Simulation summary

Compound & Symmetry & Theory & Result & observed \\
\hline
ordered MgTe0.25Se0.75 & R3m & r2SCAN+rVV10 & effective hole mass parallel to the ab plane 0.70 m₀ & - \\
BiAg3Se3 & R-3 & r2SCAN+rVV10 & effective hole mass parallel to the ab plane 0.76 m₀; hole mass parallel to the c-axis 0.69 m₀ & - \\
BeFeSi & I4mm & r2SCAN & effective hole mass parallel to the ab plane 0.59 m₀; hole mass parallel to the c-axis 0.27 m₀ & - \\
Pr2CeCs2Se6 & C2/m & r2SCAN+rVV10 & mh at 10° to [100] 1.1 m₀; b-axis hole effective mass 1.6 m₀; hole effective mass at 10 degrees from the direction perpendicular to the ab plane 5.1 m₀ & - \\
C14H8O3 & P21212 & r2SCAN+rVV10 & hole mass along the a-axis 4.2 m₀; b-axis hole effective mass 18 m₀ & - \\
Sr2NI & P63/mmc & r2SCAN+rVV10 & effective hole mass parallel to the ab plane 7.8 m₀; hole mass parallel to the c-axis 31 m₀ & - \\
thallium fluoroberyllate & Pnma & r2SCAN & b-axis hole effective mass 7.5 m₀; hole mass parallel to the c-axis 8.5 m₀; hole mass along the a-axis 9.0 m₀ & - \\
Y4CaSi3O13 & P63 & r2SCAN & hole mass parallel to the c-axis 1.1 m₀ & - \\
BaSeS3 & Pnma & r2SCAN+rVV10 & hole mass parallel to the c-axis 0.82 m₀; b-axis hole effective mass 1.2 m₀; hole mass along the a-axis 4.9 m₀ & - \\
Li6KSbO6 & R-3m & r2SCAN & effective hole mass parallel to the ab plane 1.4 m₀; hole mass parallel to the c-axis 4.7 m₀ & - \\
Tl3TbEr2Te6 & C2/m & r2SCAN+rVV10 & hole effective mass perpendicular to the ab plane 0.15 m₀; hole mass along the a-axis 0.27 m₀; b-axis hole effective mass 0.27 m₀ & - \\
Au3Cs3As2 & R-3m & r2SCAN+rVV10 & effective hole mass parallel to the ab plane 0.99 m₀; hole mass parallel to the c-axis 0.72 m₀ & - \\
gallium monoxide & Imm2 & r2SCAN & b-axis hole effective mass 0.24 m₀; hole mass parallel to the c-axis 1.0 m₀; hole mass along the a-axis 7.9 m₀ & - \\
ULiNa2Se4 & Fmmm & r2SCAN & b-axis hole effective mass 1.4 m₀; hole mass parallel to the c-axis 1.6 m₀; hole mass along the a-axis 2.4 m₀ & - \\
RbCs2AsO4 & Imm2 & r2SCAN & b-axis hole effective mass 4.9 m₀; hole mass parallel to the c-axis 16 m₀; hole mass along the a-axis 18 m₀ & - \\
ramsdellite MnO2 & Pnma & r2SCAN+U & hole mass parallel to the c-axis 2.5 m₀; b-axis hole effective mass 4.1 m₀; hole mass along the a-axis 5.6 m₀ & - \\
Zn7Ba6F26 & C2/m & r2SCAN & b-axis hole effective mass 3.1 m₀; hole mass parallel to the c-axis 24 m₀ & - \\
Cs3NaCr2Br9 & P-3m1 & r2SCAN+U+rVV10 & effective hole mass parallel to the ab plane 2.1 m₀; hole mass parallel to the c-axis 2.9 m₀ & - \\
TlAgMoO5 & C2/c & r2SCAN & hole mass 7° off [10−1] 4.9 m₀; b-axis hole effective mass 6.3 m₀; hole mass 2° off [101] 7.4 m₀ & - \\
CrMnMg14O16 & Pmmm & r2SCAN+U & hole mass along the a-axis 2.9 m₀ & - \\
zinc sulfide & P3m1 & r2SCAN & effective hole mass parallel to the ab plane 1.0 m₀; hole mass parallel to the c-axis 1.9 m₀ & ZnS (phase not stated): hole mass 1.4 m_e (along c); ZnS (α, P63mc): hole mass 0.5 m_e (in the basal plane) \\
K2TaF7 & Pnma & r2SCAN & b-axis hole effective mass 13 m₀ & - \\
Na3EuC3O9 & Ama2 & r2SCAN & b-axis hole effective mass 6.2 m₀; hole mass along the a-axis 6.3 m₀; hole mass parallel to the c-axis 13 m₀ & - \\
ZnEuIO6 & P312 & r2SCAN & effective hole mass parallel to the ab plane 2.8 m₀; hole mass parallel to the c-axis 4.6 m₀ & - \\